Q: What does r2SCAN give for CuMg2Sc3 [No. 123]?
A: The ΔHf is -0.12 eV atom⁻¹.

Q: What does PBEsol give for Cd2CuInSe4(010) [No. 8] (10.5 Å film)?
A: The E_surf is 0.33 J m-2.

Q: What does PET-MAD-S 1.6 (machine-learned potential) give for Os4S3Sb4Te [No. 1]?
A: The atomic volume is 19.8 A^3/atom.

Q: What does PBEsol+DMFT give for a substitutional Ir impurity at the Rh site (IrRh) (next to 12 Rh) in CoRh7 [No. 225] (1 in 28) (remark: not the ground state)?
A: The maximum long-time d-shell magnetic moment in the paramagnetic phase is 1.266 Bohr magnetons and the largest instantaneous d-shell magnetic moment is 1.844 Bohr magnetons.

Task: estimate the r2SCAN result for Ta substituting for Ga in rock-salt GaN [Fm-3m] (1 in 27).
Answer: computed max. energy gap near EF 1.236 eV and computed ε(lowest unoccupied) − ε(highest occupied) 0.000 eV
When undoped GaN (hexagonal (C6v)) is measured, the band gap is 3.5 eV (single crystal, direct).

Task: estimate the PET-MAD-S 1.6 (machine-learned potential) result for Al5As5InSb [No. 6].
Answer: shear modulus (VRH average) 34.36 GPa, E_VRH 86.90 GPa, max. Γ phonon freq. (computed cell) 368.0 cm^-1, formation energy referenced to the Pm phases of InAl5Sb6 and InAl5As6 23.41 meV atom⁻¹, νH 0.265 and empirical-model Hv 5.188 GPa

Task: estimate the PBEsol result for the (110) surface of CoNiZnGe [F-43m] (6.0 Å film).
Answer: maximum local spin moment 0.214 Bohr magnetons

Task: estimate the r2SCAN result for a neutral O monovacancy (VO) (1-fold site) in NiO8Re2 [No. 164] (33-atom cell, from the pure elements) (remark: doubtful: it includes the strain energy of another functional's geometry).
Answer: E_f 3.79 eV

Task: estimate the PBEsol result for a neutral Ge monovacancy (VGe) in Cu2GeS2Se2Zn [No. 42] (32-atom cell, from the pure elements).
Answer: E_f 2.52 eV

Q: What does WC give for a (001) film of CaPd2Sn (about 11 Å thick (on the ordered crystal's own axes), with Cd for the outermost Ca)?
A: The average DOS within approximately ±0.2 eV of the Fermi level is 0.493 states/eV per atom.

Q: What does LDA give for Cl substituting for Te in 1T-SiTe2 [P-3m1] (1 in 18)?
A: The average DOS within approximately ±0.4 eV of the Fermi level is 0.391 states/eV per atom.

Task: estimate the PBEsol result for C2Ga2Nb3V [No. 156].
Answer: bulk modulus B0 190 GPa

Q: What does r2SCAN+rVV10 give for a substitutional Pt impurity at the Co site (PtCo) in BCo6Ti2 [No. 225] (1 in 24) (remark: doubtful: it includes the strain energy of another functional's geometry)?
A: The substitution energy is -0.61 eV.

Task: estimate the r2SCAN+SOC result for Ag3Cu [No. 129].
Answer: average DOS within approximately ±0.4 eV of the Fermi level 0.277 states/eV per atom

Task: estimate the r2SCAN result for GeLu2O7Si [No. 8].
Answer: a-axis lattice constant 6.813 Å, cell length b 8.911 Å and c 4.839 Å

Task: estimate the HSE06 result for a (100) film of In3Zr (about 11 Å thick).
Answer: average DOS within approximately ±0.2 eV of the Fermi level 0.579 states/eV per atom

Q: What does HSE06 give for Co12Si7Zr2 [No. 174]?
A: The computed ε(lowest unoccupied) − ε(highest occupied) is 0.000 eV.

Task: estimate the HSE06 result for Se substituting for N (site 1 of 2) in Ti8N3O [C2/m] (1 in 9).
Answer: average DOS within approximately ±0.4 eV of the Fermi level 0.427 states/eV per atom

Task: estimate the LDA result for SSc2SeTe [No. 8] (remark: doubtful: it includes the strain energy of another functional's geometry).
Answer: formation energy referenced to the R3m phases of Sc2Se2Te and Sc2S2Te 7.006 meV atom⁻¹

Task: estimate the r2SCAN result for As8Cd3Si4Zn [No. 5].
Answer: atomic volume 23.3 A^3/atom

Task: estimate the HSE06 result for Zr substituting for V (site 2 of 2) in Ag2V4O11 [P-1] (1 in 8).
Answer: doped-site bond distance d_avg, averaged over the 4 nearest neighbours 2.031 Å

Q: What does HSE06 give for ordered Hf0.5Ti1.5Cu [No. 99]?
A: The average DOS within approximately ±0.2 eV of the Fermi level is 0.363 states/eV per atom.

Task: estimate the HISS result for a substitutional F impurity at the N site (FN) (site 2 of 3) in CN2Nb3 [No. 187] (1 in 16).
Answer: average DOS within approximately ±0.4 eV of the Fermi level 0.251 states/eV per atom

Q: What does HSE06 give for Ag5Cu4(10-10) [No. 157] (4.1 Å film) (remark: doubtful: it includes the strain energy of another functional's geometry)?
A: The E_surf is 1.03 J m-2.

Task: estimate the DD-RSH-CAM result for F substituting for O (4-fold site) in Y2Zr2O7 [C2/m] (1 in 21).
Answer: computed max. energy gap near EF 4.764 eV, computed ε(lowest unoccupied) − ε(highest occupied) 2.345 eV, net spin magnetic moment per cell 1 Bohr magnetons and maximum local spin moment 0.184 Bohr magnetons

Q: What does PBEsol give for CdGaSbTe [R3m] (remark: without LO-TO splitting)?
A: The maximum zone-center phonon frequency (no LO-TO splitting) is 207 cm^-1.

Task: estimate the r2SCAN+rVV10 result for Ge2Sn(100) [No. 12] (9.0 Å film, hydrogen-capped) (remark: doubtful: it includes the strain energy of another functional's geometry).
Answer: γ (relative to bulk and molecular H2) 0.831 J m-2

Q: What does MS-B86bl give for a neutral Y-on-Pt antisite (site 4 of 4) in Y2Pt9Ag [P4/mmm] (24-atom cell, from the pure elements) (remark: doubtful: it includes the strain energy of another functional's geometry)?
A: The E_f is -1.68 eV.

Q: What does PBEsol give for Co3Fe3Mn [No. 160] (remark: without LO-TO splitting)?
A: The maximum zone-center phonon frequency (no LO-TO splitting) is 281 cm^-1.

Task: estimate the HSE12s result for a substitutional Li impurity at the Pd site (LiPd) in LaPdPt4 [No. 187] (1 in 6).
Answer: average DOS within approximately ±0.4 eV of the Fermi level 0.485 states/eV per atom

Q: What does LDA give for a sheet of Ge8SSe3Te4?
A: The conduction band minimum below the vacuum level is 3.79 eV.

Task: estimate the N12 result for a neutral native Rb interstitial (Rb(i)) in GeRb2Zn [No. 63] (32-atom cell).
Answer: computed ε(lowest unoccupied) − ε(highest occupied) 0.000 eV